## Al0.1875Ga0.8125N/In0.0625Ga0.9375N on Al0.1875Ga0.8125N(0001)
HSE06 + spin-orbit coupling results
CBM of In0.0625Ga0.9375N relative to Al0.1875Ga0.8125N: -0.392 eV
theoretical bandgap of Al0.1875Ga0.8125N: 3.60 eV
theoretical bandgap of In0.0625Ga0.9375N: 2.98 eV

## film of P63/mmc Ti(0001) on Fm-3m MgO(100), fit 2
r2SCAN+rVV10 with HSE06 band edges results
remark: this method failed a lab check: a barrier's change between two metals on one substrate
n-type Schottky barrier: 1.88 eV
p-type Schottky barrier: 4.81 eV